Calculated properties

Calculations on InMe3 adsorbed on fluorinated monoclinic HfO2(001), with 7.6 bridging F per nm² (intact molecule, surface coverage 0.95 nm^-2) with ωB97M-V//r2SCAN+rVV10 (remark: not checked against measurements; one of several forms of this termination; the surface is metastable, as it has a lower form) yield an adsorption energy (negative if bound) of -1.24 eV.
Calculations on one H2O molecule in FSG (SiOF) with 7 at.% F (modeled as Si$_{36}$F$_8$O$_{68}$) (at the bottleneck of one simulation cell, within a ring of 11 Si and 11 O, centered 1.96 Å from the nearest atom of the unperturbed glass, shortest contact H···O 2.30 Å) with PBE0-D3(BJ) on r2SCAN+rVV10 geometries (remark: not checked against measurements; the glass is a bond-switching model) yield a barrier to permeation (highest point of the easiest path through the glass, relative to the free gas) of 0.06 eV and a barrier to diffusion (highest point of the easiest path through the glass, relative to the lowest site) of 0.48 eV.